In2SeS (space group R3m) was studied in PBE+D3(BJ), where its directional harmonic mean hole mass ⟨1/m_h*⟩⁻¹ equals 0.209 m_0. Within PBEsol, ordered Ba0.5Ca0.5TiO3 (space group P4/mmm, #123) (+1.5% biaxial strain in (001), no Poisson relaxation) (remark: doubtful) is found to have a directional harmonic mean hole mass ⟨1/m_h*⟩⁻¹ of 1.218 m_0. AlO2Rb (space group Fd-3m, #227) ((110) in-plane biaxial strain of +1.5%) was studied in PBE (remark: doubtful), where its directional harmonic mean hole mass ⟨1/m_h*⟩⁻¹ equals 1.545 m_0 and its strain energy per atom equals 4.110 meV/atom. Within LDA, ordered ZnS0.2Se0.4Te0.4 (space group Imm2, #44) is found to have a directional harmonic mean hole mass ⟨1/m_h*⟩⁻¹ of 0.192 m_0. Within r2SCAN, KO6ScZr2 (space group P4/mmm, #123) (remark: doubtful) is found to have a directional harmonic mean hole mass ⟨1/m_h*⟩⁻¹ of 1.307 m_0. Within r2SCAN+rVV10, GaS2Tl (space group P-6m2, #187) is found to have a directional harmonic mean hole mass ⟨1/m_h*⟩⁻¹ of 0.344 m_0. Within WC, wurtzite AlP (space group P63mc) (-3.6% biaxial strain in the (11-20) plane, other dimensions held) is found to have a directional harmonic mean hole mass ⟨1/m_h*⟩⁻¹ of 0.400 m_0, a strain energy per atom of 36.08 meV/atom and an average in-plane normal stress (+ tensile, − compressive) of -8.240 GPa. Within PBEsol, brannerite-type O6V2Zn (space group C2/m, #12) (ε_[010] = -3.6%, uniaxial) is found to have a directional harmonic mean hole mass ⟨1/m_h*⟩⁻¹ of 1.390 m_0, a strain energy per atom of 5.470 meV/atom and a uniaxial stress (+ tensile, − compressive) of -3.667 GPa.